Sc4Ag2ZnAl (space group R-3m) by PET-OMat-S (machine-learned potential) -> shear modulus (VRH average) 32.14 GPa, E_VRH 84.46 GPa, elastic stiffness c11 133.3 GPa, elastic stiffness c12 54.58 GPa, elastic stiffness c13 39.61 GPa, elastic stiffness c33 147.3 GPa